Simulation summary

- Cs3KCd2Pb2 (Pm, No. 6): r²SCAN 5p orbital population per Cs atom (occupied states) 6.0, normalized first moment of the occupied Cs 5p projected density of states about the VBM -10.12 eV, 3p orbital population per K atom (occupied states) 6.0, normalized first moment of the occupied K 3p projected density of states about the VBM -15.60 eV, 4d orbital population per Cd atom (occupied states) 10, normalized first moment of the occupied Cd 4d projected density of states about the VBM -8.78 eV
- Au4InBi2Sb (I4/mmm, No. 139): r2SCAN+rVV10 5d orbital population per Au atom (occupied states) 9.6, E_F-referenced center of mass of the occupied Au 5d partial DOS -4.72 eV, 5s orbital population per In atom (occupied states) 1.6, E_F-referenced center of mass of the occupied In 5s partial DOS -5.04 eV, 5p orbital population per In atom (occupied states) 1.9, E_F-referenced center of mass of the occupied In 5p partial DOS -3.64 eV
- HfRh4In3 (I4/mmm, No. 139): r²SCAN 5p orbital population per In atom (occupied states) 2.1, E_F-referenced center of mass of the occupied In 5p partial DOS -3.92 eV
- Pd3Au2Sb2 (C2/m): r²SCAN 5p orbital population per Sb atom (occupied states) 3.3, E_F-referenced center of mass of the occupied Sb 5p partial DOS -4.24 eV
- CoCrRuO6 (P4_2nm, No. 102): r2SCAN+U 3d orbital population per Co atom (occupied states) 7.1, E_F-referenced center of mass of the occupied Co 3d partial DOS -2.97 eV, 3d orbital population per Cr atom (occupied states) 4.0, E_F-referenced center of mass of the occupied Cr 3d partial DOS -3.26 eV, 4d orbital population per Ru atom (occupied states) 5.7, E_F-referenced center of mass of the occupied Ru 4d partial DOS -4.04 eV
- Hf7Ni3 (P6_3mc, No. 186): r²SCAN 5d orbital population per Hf atom (occupied states) 3.1, E_F-referenced center of mass of the occupied Hf 5d partial DOS -1.93 eV, 3d orbital population per Ni atom (occupied states) 8.7, E_F-referenced center of mass of the occupied Ni 3d partial DOS -2.74 eV
- V2CrMn3 (P4/mmm, No. 123): r²SCAN 3d orbital population per V atom (occupied states) 3.9, E_F-referenced center of mass of the occupied V 3d partial DOS -1.87 eV, 3d orbital population per Cr atom (occupied states) 5.0, E_F-referenced center of mass of the occupied Cr 3d partial DOS -2.69 eV, 3d orbital population per Mn atom (occupied states) 5.7, E_F-referenced center of mass of the occupied Mn 3d partial DOS -2.78 eV
- Eu2Zn(BO3)2 (C2/m, No. 12): r²SCAN 5d orbital population per Eu atom (occupied states) 0.8, normalized first moment of the occupied Eu 5d projected density of states about the VBM -7.06 eV, 4f orbital population per Eu atom (occupied states) 7.0, normalized first moment of the occupied Eu 4f projected density of states about the VBM -0.22 eV, 3d orbital population per Zn atom (occupied states) 9.9, normalized first moment of the occupied Zn 3d projected density of states about the VBM -8.48 eV